{"formula": "reaction N₂H₄* + O* → NH₂NH* + OH* on Ru(0001) precovered with 9.8 O per nm²", "case": "surface cell area 1.02 nm²", "xc": "rev-vdW-DF2", "remark": "this method missed its lab check on clean surfaces' barriers; the layer rearranges into a higher form than its reference, and a lower one may exist", "E_act vs. separately adsorbed reactants [eV]": 0.77, "activation energy of the reverse reaction from the separately adsorbed products [eV]": 0.95, "change in apparent activation energy relative to the clean surface, both measured from the gas phase [eV]": 0.88}